Calculated properties

Cl on O's site in amorphous InGaZnO4 of low density (5.24 g/cm³), mean over sites
functional: DD-PBE0
remark: a learned potential made the glass; not checked against measurements; some of its traps are shallow in r2SCAN, and may ionise in a larger cell
transition level below conduction band (+1/-1): 0.02 eV